At the r2SCAN+rVV10 level, trifluoroacetylacetone (enol) adsorbed on Si(100)-(2×1), with one Cl on each dimer atom (molecular adsorption, coverage 0.85 nm⁻²) shows a shortest non-bonded adsorbate C to surface Cl distance of 3.30 Å.